Computed values

the reaction Mo(C2H5)I3* → MoI3* + C2H5* on Mo(110) | optB88-vdW//rev-vdW-DF2 (remark: this method puts whole depositions too far uphill; a bond is so stretched that an adsorbate may be little more than its pieces) | ΔEr (each adsorbed species calculated separately) -0.37 eV
elementary step Ru(CH2CHCHCH2)(CO)2* + * → Ru(CH2CHCHCH2)(CO)* + CO* on Ru(0001) | r2SCAN+rVV10//rev-vdW-DF2 (remark: this method puts whole depositions too far uphill) | ΔEr (each adsorbed species calculated separately) -0.39 eV
SiOCH, modeled as methylated amorphous SiO2 with 2.8 Si-CH3 and 1.4 OH per nm², reaction O-H* + Si(nPr)Cl3 → O-Si(nPr)Cl2* + HCl (Si(nPr)Cl3 = trichloro(propyl)silane), lateral cell area: 1.45 nm² | HSE06-D3(BJ)//r2SCAN+rVV10 (remark: not checked against measurements; one patch of a glass that a learned potential made; the slab may have a lower form) | ΔE_rxn (separated reactants → adsorbed products) -0.99 eV | ΔE, separated reactants → separated products -0.67 eV | product desorption energy 0.32 eV
the reaction SiICH2CHCH2* → CH2CHCH2* + SiI* on Si-terminated CoSi2(111) | rev-vdW-DF2 (remark: not checked against measurements) | ΔEr (each adsorbed species calculated separately) 0.05 eV
the reaction CH2NC(CH3)NC* + O* → CHNC(CH3)NC* + OH* on Rh(111) | r2SCAN+rVV10//rev-vdW-DF2 (remark: not checked against measurements; the slab's lower magnetic state isn't used) | ΔEr (each adsorbed species calculated separately) -0.06 eV
clean (110) surface of tungsten, reaction [C5H7O2]* + MoF6 → F* + [C5H7O2]MoF5* at a full inhibitor layer of acetylacetone (enol) (bound by Hacac → C5H7O2* + ½ H2; 2.7 per nm²), lateral cell area: 1.48 nm² | r2SCAN+rVV10 (remark: not checked against measurements) | ΔE_rxn (separated reactants → adsorbed products) -0.66 eV
elementary step *AlCl + *H → *Al + *HCl over Cu(111) | RPBE//rev-vdW-DF2 (remark: this method puts whole depositions too far uphill) | ΔEr (each adsorbed species calculated separately) 2.06 eV
H transfer to the surface, BHOC(CH3)(CHC(CH3)(O))* → BOC(CH3)(CHC(CH3)(O))* + H*, on Ir(211) | r2SCAN+rVV10//rev-vdW-DF2 (remark: not checked against measurements) | ΔEr (each adsorbed species calculated separately) -1.22 eV
reaction NiCp(NO)* → Ni(cyclo[CCHCHCHCH])(NO)* + H* on Al/Ni-terminated NiAl(110) | rev-vdW-DF2 (remark: this method puts whole depositions too far uphill) | ΔEr (each adsorbed species calculated separately) 0.67 eV
dissociation of adsorbed SiCl2F into SiClF* and Cl* on Si-terminated C54 TiSi2(111) | RPBE//rev-vdW-DF2 (remark: not checked against measurements) | ΔEr (each adsorbed species calculated separately) 0.16 eV
SiHF3* ⟶ SiF3* + H* dissociation on the mixed Ru/Si-terminated (110) facet of RuSi (CsCl type) | optB88-vdW//rev-vdW-DF2 (remark: not checked against measurements; a pose with a barely broken bond is lower) | ΔEr (each adsorbed species calculated separately) -0.87 eV
bare a-HfO2, reaction MoCl5 → MoCl4* + Cl*, lateral cell area: 1.19 nm² | optB88-vdW//r2SCAN+rVV10 (remark: not checked against measurements; one patch of a glass that a learned potential made) | ΔE, separated reactants → adsorbed products, annealed surface -3.52 eV
elementary step CH3CH2CH3* → CH3CH2CH2* + H* on the Si-terminated (210) surface of TiSi (cell with b < c < a) | RPBE//rev-vdW-DF2 (remark: not checked against measurements) | ΔEr (each adsorbed species calculated separately) 0.90 eV